* gas-phase W(CO)4(N2) fragmentation yielding W(CO)4 and N2: B2GP-PLYP-D3(BJ)//ωB97X-D3(BJ) (remark: not checked against measurements) bond dissociation energy at 0 K 1.11 eV
* beta-gallium(III) oxide [C2/m, monoclinic], vacancy–nitrogen defect pair (VO–NO), charge +2, spin 1/2, on the O site with 4 Ga at a mean 2.01 Å and the O site with 3 Ga at a mean 1.87 Å, about C1 symmetry, nucleus: Ga with 4 O at 1.85 to 2.08 Å and 1 N at 1.93 Å, 1.93 Å from the atom with the most spin: r2SCAN on HSE06 geometries (remark: the isotropic part lacks core polarization; in a test radical the isotropic part was over 25% off the all-electron value) isotropic ⁶⁹Ga hyperfine coupling a -132 MHz, axial ⁶⁹Ga hyperfine coupling b (A∥ = a + 2b) 3.67 MHz
* a-InGaZnO (In:Ga:Zn = 5:1:6), O atom (bonded to 2 In and 1 Zn at 1.92 to 2.12 Å), no defects, quench #3: LAK on r2SCAN geometries (remark: such values missed their lab check; a learned potential made the glass) quadrupole coupling C_Q of ¹⁷O -5.26 MHz
* Zn(C2H5)* on Rh(111): r2SCAN+rVV10//rev-vdW-DF2 (remark: the same calculation in rev-vdW-DF2 missed its lab check; the slab's lower magnetic state isn't used) formation energy (against Zn(s), CH4(g) and H2(g)) 0.64 eV
* NH3 adsorbed on GaN(0001), with NH2 on three in four of the top Ga atoms and NH3 on the rest, coverage 0.95 per nm², intact: r2SCAN+rVV10 (remark: the slab has an unscreened polarization field) shortest nonbonded distance from adsorbate N to surface H 2.43 Å, largest change in N-H bond length on adsorption 0.001 Å
* interstitial vanadium inside the layer in free-standing monolayer 2H-WSe2: HSE06 (remark: the same atoms are lower as another defect; such values missed their lab check) transition level above valence band (+1/0) 1.00 eV, transition level below conduction band (+1/0) 1.08 eV, transition level relative to the vacuum level (+1/0) -4.48 eV, transition level above valence band (0/-1) 2.10 eV, transition level below conduction band (0/-1) -0.03 eV, transition level relative to the vacuum level (0/-1) -3.37 eV
* iridium: PBEsol (remark: not checked against measurements) Fermi surface area summed over both spins 83.0 Å⁻², mean Fermi velocity 8.66 ×10⁵ m/s, density of states at the Fermi level 0.885 states/(eV atom)
* HCO adsorbed on the N/Ti-terminated TiN(100) surface: r2SCAN+rVV10//rev-vdW-DF2 (remark: the same calculation in rev-vdW-DF2 missed its lab check) formation energy (against CH4(g), H2O(g) and H2(g)) 1.97 eV